An O vacancy (charge +1; the missing O was bonded to 2 In and 1 Zn; nearest metals In at 2.0 Å, In at 2.0 Å, Zn at 2.2 Å, Zn at 3.1 Å and Ga at 3.1 Å) in amorphous InGaZnO4 of low density (5.24 g/cm³) was studied in HSE06 (remark: not checked against measurements; a learned potential made the glass), where its excess energy over the mean of the next higher and next lower charge states (positive means never the ground state) equals 0.74 eV.